1. wurtzite OZn, Li$_{\mathrm{Zn}}$-S$_{\mathrm{O}}$ complex, charge 0, spin 1/2, about Cs symmetry, nucleus: S with 3 Zn at 2.28 to 2.30 Å and 1 Li at 2.43 Å, part of the defect and with the most spin: HSE06 (remark: this charge is never the stable one; the isotropic part lacks core polarization) sulfur-33 hyperfine interaction principal value closest to zero -44.7 MHz, principal component of A(³³S) with the second-largest magnitude -44.8 MHz, largest-magnitude principal value of the ³³S hyperfine tensor 142 MHz